Formula & Space group & System & Theory & Remark & Result \\
\hline
H at an interstitial site in a-Ga$_{2}$O$_{3}$ & - & mean over samples, Fermi level at the conduction band minimum, against ½H$_{2}$ & HSE06 (relaxed in HSE06) & a learned potential made the glass; the activation energy is too high, to judge by measurements & formation energy of the most stable site plus percolation barrier for migration, charge +1 1.22 eV \\
dissociation of gaseous FeCl(CO)$_{2}$ into FeCl(CO) and CO & - & - & PBE0-D3(BJ)//ωB97X-D3(BJ) & not checked against measurements; a ground state's spin is unsure & BDE at 0 K 0.85 eV \\
gaseous GeMe2I2 & - & name: diiododimethylgermane & r2SCAN-D4//ωB97X-D3(BJ) & not checked against measurements & vertical ionization energy 8.74 eV; adiabatic ionization energy (AIE) including structural rearrangement of the cation 8.56 eV; adiabatic electron affinity 1.41 eV \\
clean (100)-oriented TiN surface & - & reaction MoOCl4 → MoOCl3* + Cl* at a full inhibitor layer of butylphosphonic acid (bound by BuPO3H2 → PC4H10O3* + ½ H2; 5.6 per nm²), A = 1.78 nm², P = 10 Pa & transition-state theory on rev-vdW-DF2//r2SCAN+rVV10 & not checked against measurements; a surface atom is drawn up, over an unknown barrier; each molecule is taken to wait as the bound ion; from a constrained structure, not a true saddle; its electronic state is in doubt; the adsorbed precursor is ionized, so this holds only at about one per cell; with estimated vibrations & Arrhenius activation energy of the reaction from the adsorbed state at 400 °C 6.35 eV; log k (base 10, k in s⁻¹) for the surface reaction from the adsorbed state at 400 °C -36.7 \\
PtSi & Pnma & off-center H on Pt's site & PBEsol & not checked against measurements; the crystal distorts easily, so it may depend on the cell; may depend on the cell's size & formation energy relative to the most stable H site in the extreme Pt-rich limit, where a native defect has zero formation energy 1.32 eV; formation energy relative to the most stable H site in the extreme Si-rich limit, where a native defect has zero formation energy 0.00 eV; formation energy above that of the most favorable H site, for chemical potentials at the middle of their allowed range 0.36 eV \\
clean W(110) & - & reaction [C2H3O2]* + MoF6 → F* + [C2H3O2]MoF5* at a full inhibitor layer of acetic acid (bound by AcOH → C2H3O2* + ½ H2; 7.4 per nm²), 1.48 nm² surface unit cell & optB88-vdW//r2SCAN+rVV10 & not checked against measurements; the adsorbed precursor is ionized, so this holds only at about one per cell & transition-state energy relative to the adsorbed state 3.42 eV \\
the aqueous cleavage of the Si-H bond of Si(SiH3)F2-H (a cluster model of silicon) by HF2⁻ & - & 3 further explicit waters, etchant at 1 mol/L, associative path & PBE0-D3(BJ)/SMD//B3LYP-D4 & this method missed its lab check & ΔG(separated reactants → reactant complex) at 25 °C 21.9 kJ/mol; ΔG of TS1 for Si-F bond formation at 25 °C with respect to the separate reactants 23.2 kJ/mol; Gibbs energy change from the separated reactants to the first intermediate (adduct) at 25 °C -0.4 kJ/mol; free energy of the second transition state (Si–F bond formation and hydrogen transfer) with respect to the isolated reactants at 25 °C 33.3 kJ/mol; free energy of intermediate 2 (an adduct) with respect to the isolated reactants at 25 °C 31.0 kJ/mol; Gibbs energy of the third transition state relative to the separated reactants (Si-H breaks and H transfer, 25 °C) 31.5 kJ/mol \\
amorphous multicomponent oxide with In, Ga and Zn cations in a mole ratio of 3:1:2 & - & In atom (bonded to 5 O; 3.22 Å from the defect) at an O vacancy (charge 0; the missing O was bonded to 2 In and 2 Zn; nearest metals Zn at 1.7 Å, In at 2.0 Å, Zn at 2.3 Å, In at 2.5 Å and In at 3.2 Å) & HSE06 on r2SCAN geometries & such values missed their lab check, which had only other elements; a learned potential made the glass; it may ionize in a larger cell & QCC C_Q for In-115 -325 MHz \\
the second transition state in the aqueous cleavage of the Ge-Si bond of GeH(SiH3)2-SiH3 (a cluster model of SiGe) by F⁻ & - & 3 further explicit waters, etchant at 1 mol/L, direct path with no adduct; at this point: H transfer & ωB97M-V/SMD//B3LYP-D4 & - & IAO charge on the central Ge atom 0.50 e; IAO charge on the leaving Si -0.07 e \\
bare Ag(111) & - & ordered monolayer of the carboxylic acid C5H10O2 (R-COOH → RCOO* + ½ H2, R = butyl) & r2SCAN+rVV10 on rev-vdW-DF2 geometries & not checked against measurements; a small difference, which magnifies errors & ΔE$_{rxn}$ per additional molecule for a coverage change from 3.97 to 4.63 nm⁻² (exothermic if negative) -0.3 eV; ΔE$_{rxn}$ per additional molecule for a coverage change from 4.63 to 5.56 nm⁻² (exothermic if negative) -1.2 eV \\
gaseous CHFBr2 & - & name: dibromofluoromethane & CCSD(T)//ωB97X-D3(BJ) & - & vertical ionization energy 10.78 eV \\
cleavage of free RuF₄⁺ into RuF₃ and F with the charge retained on the F fragment & - & - & ωB97M-V//ωB97X-D3(BJ) & not checked against measurements; a ground state's spin is unsure & D(0 K) 9.13 eV \\
layer of atomic N on the Rh(111) surface & - & N at a coverage of 5.3 × 10¹⁸ atoms m⁻² & r2SCAN+rVV10 on rescaled rev-vdW-DF2 geometries & the same calculation in rev-vdW-DF2 missed its lab check on pure metals; the slab may have a lower magnetic state & mean adsorption energy per N atom (N taken from gaseous NH3 minus 3/2 H2, negative if exothermic) 0.55 eV \\
clean monoclinic HfO$_{2}$($\bar{1}$11) substrate after ClF$_{3}$ adsorption & - & 0.76 intact molecules per nm² & r2SCAN+rVV10 & at best metastable, as a reacted form is lower in r2SCAN+rVV10 & deformation energy of the surface 0.56 eV; E$_{def}$(adsorbate) 0.78 eV; interaction energy of the strained adsorbate and surface in the distortion/interaction analysis -3.22 eV; nonlocal dispersion contribution to the adsorption energy -0.29 eV; ΔZPE_ads 0.02 eV; top harmonic vibrational wavenumber of the adsorbate 602 cm^-1 \\
CoSi2 & Fm-3m & C on Co's site & PBEsol + defect scattering theory & not checked against measurements & Δρ$_{0}$/c in the dilute limit 11.3 μΩ cm per at.% \\
aluminium arsenide & - & vacant As lattice site, q = +1, n$_{def}$ = 1 × 10²⁰ cm⁻³, no scattering by free carriers & r2SCAN + T-matrix and Boltzmann transport & this method missed its lab check on dopants that give free carriers; the defect's scattering is probably a little low; a lower structure may have been missed; this charge state may not be the stable one; rough, as an atom is too loosely held to be harmonic & lattice contribution to thermal conductivity at 300 K including boundary scattering with L$_{b}$ = 20 nm 6.28 W/m-K; lattice contribution to thermal conductivity at 300 K including boundary scattering with L$_{b}$ = 100 nm 10.8 W/m-K; lattice contribution to thermal conductivity at 300 K including boundary scattering with L$_{b}$ = 1000 nm 14.7 W/m-K \\
FSG dielectric (SiOF) with [F] = 7 at.% (Si$_{36}$F$_{8}$O$_{68}$) & - & reaction Si-F + HCl → Si-Cl + HF of one molecule with one Si-F bond, for one representative 1.58 Å bond, attacked Si with Si–F 1.58 Å and Si–O 1.60, 1.60 and 1.63 Å, leaving F bonded to 1 Si & transition-state theory on r2SCAN+rVV10 & not checked against measurements; the glass is a bond-switching model; no tunnelling or back reaction & log10 of the attempt frequency in s⁻¹ at 900 °C, including the zero-point energy factor 12.0 \\
the gas-phase dissociative ionization e⁻ + CdF → Cd + F⁺ + 2 e⁻ & - & - & ωB97M-V//ωB97X-D3(BJ) & not checked against measurements & thermodynamic energy threshold E$_{thr}$ at 0 K 20.02 eV \\
gas-phase reaction AlH(CH3)F → AlHF + CH3 & - & - & optB88-vdW//PBE0-D3(BJ) & not checked against measurements & molar enthalpy of reaction at 298 K 327.1 kJ/mol \\
corundum (aluminium oxide) & - & Sc substitutional on Al complexed with the Al vacancy, at the global minimum of its migration energy profile & PBEsol & a rival form or path lies close; not checked against measurements & minimum principal component of the elastic dipole tensor, charge state -3, Fermi level at the valence band maximum (positive for expansion) 4.4 eV; intermediate principal component of the defect elastic dipole in charge state -3, Fermi energy at the valence-band maximum, positive for a defect that expands the host 29.3 eV; largest principal value of the elastic dipole tensor in charge state -3 with the Fermi level at the VBM (positive for lattice expansion) 29.3 eV \\
clean Mo(110) & - & one impact of a neutral 25 eV F atom, incident along the normal, on a line that passes 0.87 Å from Mo at the top and 0.84 Å from Mo 2.1 Å below the top, slab at 0 K, at the moment of the greatest force on the projectile & r2SCAN molecular dynamics & one trajectory, not a mean & force acting on the projectile 71.4 eV/Å; r$_{NN}$(projectile–Mo) 1.29 Å; height of the topmost host atom minus that of the projectile -0.86 Å; instantaneous projectile kinetic energy 13.06 eV \\
isolated Ni⁰–Rb⁰ atom pair & - & lowest-energy state found, with respect to the isolated atoms & scalar-relativistic MP2 & not checked against measurements & pair interaction energy at an interatomic distance of 2.2 Å -0.207 eV; pair interaction energy at an interatomic distance of 2.4 Å -0.819 eV \\
amorphous multicomponent oxide with In, Ga and Zn cations in a mole ratio of 5:1:6 & - & O atom (neighbours Zn at 1.91 Å (which has 4 O), In at 2.15 Å (5 O), In at 2.35 Å (6 O), In at 2.43 Å (6 O); 2.79 Å from the defect) at an O vacancy (charge +2; the missing O was bonded to 2 In and 2 Zn; nearest metals Zn at 1.9 Å, In at 2.2 Å, In at 2.3 Å, Zn at 2.6 Å and Ga at 3.2 Å) & LAK ΔSCF on r2SCAN geometries & not checked against measurements; a learned potential made the glass; without the cell's charged background, about 0.2 eV higher per unit of positive charge & O 1s XPS binding energy shift vs. the mean over O atoms in the defect-free film -0.28 eV \\
Hf$_{0.5}$Zr$_{0.5}$O$_{2}$:Ge (6.25 cat%) in the monoclinic P21/c phase & - & epitaxial constraint: polar phase (001), biaxial strain -2%, orientation of lowest energy for this phase, 1 SQS, Hf$_{15}$Zr$_{15}$Ge$_{2}$O$_{64}$ & r2SCAN+rVV10 & - & effective coordination number of O 3.3; d$_{mean}$(O), bond length 2.099 Å \\
a 6-atom Pd cluster on graphene & - & lowest flat-lying form & r2SCAN+rVV10 & - & minimum intra-cluster Pd-Pd bond length 2.64 Å; shortest distance to a surface C atom 2.14 Å; Bader net charge on the supported cluster (positive = electron-deficient) 0.54 e; net spin magnetisation of the cluster by Hirshfeld partitioning 1.7 Bohr magnetons; E$_{adh}$, frozen free-cluster reference (positive = bound) 3.39 eV \\
bare CuO(111) & - & reaction Cu* + Al(CH3)3(g) → [1 Al in Cu's place, with 1 CH3 adsorbed]* + Cu(CH3)2(g) at a top Cu atom (originally bonded to 3 O), 1.39 nm² cell & rev-vdW-DF2//r2SCAN+rVV10 & not checked against measurements; a state may be metastable; electrons also move or pair; its electronic state is in doubt; r2SCAN+rVV10 distorts this crystal's cell & reaction energy ΔE of the surface conversion -0.93 eV \\
clean Cu(111) & - & full inhibitor layer of 1,3-diisopropylimidazol-2-ylidene (bound by IiPr → IiPr*), 1.48 nm² supercell, coverage of 1.3 molecules/nm² & transition-state theory on rev-vdW-DF2//r2SCAN+rVV10 & r2SCAN+rVV10 missed its lab check on layers' densities and losses & base-10 logarithm of the rate constant for desorption of the intact molecule in s⁻¹ at 150 °C -3.1; base-10 logarithm of the rate constant for desorption of the intact molecule in s⁻¹ at 250 °C 0.9; base-10 logarithm of the rate constant for desorption of the intact molecule in s⁻¹ at 350 °C 3.6; base-10 logarithm of the rate constant for desorption of the intact molecule in s⁻¹ at 450 °C 5.6 \\
the gas-phase dissociative electron attachment e⁻ + SbS → Sb⁻ + S & - & - & PBE0-D3(BJ)//ωB97X-D3(BJ) & not checked against measurements & thermodynamic energy threshold E$_{thr}$ at 0 K 2.60 eV \\
restructured, hydroxylated h-La$_{2}$O$_{3}$(0001) surface bearing OH, after OH-to-F exchange at 10.0 sites per nm² & - & removal of one surface atom as LaF3(g), surface unit cell of 1.20 nm² & r2SCAN+rVV10 & not checked against measurements; a rebuilt layer, which a real surface needn't reach; an upper bound & energy cost of removal at the easiest site found, with any ligands abstracted from the surface 6.37 eV \\
low-density non-crystalline InGaZnO$_{4}$ (mass density 5.24 g/cm³) & - & Zn atom (bonded to 4 O at 1.91 to 2.08 Å), no defects, quench #1 & LAK on r2SCAN geometries & such values missed their lab check; a learned potential made the glass & zinc-67 quadrupolar coupling C_Q 24.9 MHz \\
zircon-type ZrSiO$_{4}$ & - & Si vacancy, charge -3, spin 1/2, about Cs symmetry, nucleus: Zr with 8 O at 1.91 to 2.37 Å, 4.52 Å from the atom with the most spin & HSE06 & this charge is never the stable one; the isotropic part is numerically unsure by about 3 MHz; the isotropic part lacks core polarization & ⁹¹Zr principal hyperfine coupling constant of smallest magnitude -2.57 MHz; zirconium-91 principal hyperfine coupling (intermediate in magnitude) -2.67 MHz; A(⁹¹Zr) principal value (largest in magnitude) -4.30 MHz \\
decomposition of surface-bound NH$_{2}$N to surface-bound NH$_{2}$ and nitrogen adatom on Ni(111) & - & - & r2SCAN+rVV10//rev-vdW-DF2 & the same calculation in rev-vdW-DF2 missed its lab check & E$_{a}$ from the adsorbed reactant 0.84 eV \\